DFT results

We ran r2SCAN+DMFT at 600 K with a fixed double counting, paramagnetic on Hf4FeC3P2 [P21/m] (double counting: fixed, bands: r2scan, kelvin: 600) and found that its paramagnet's gap by DMFT is 0.0 eV, its mass enhancement by DMFT is 1.29, its electronic heat capacity coefficient γ by DMFT, per formula unit is 13.6 mJ/(mol K²), its paramagnet's largest lasting local moment along one axis by DMFT is 0.38 μB and its largest instantaneous local moment along one axis by DMFT is 1.67 μB.
When CaHf(BH₄)₆ [Fm3̄] is calculated with r2SCANh, the volume is 10 Å³/atom.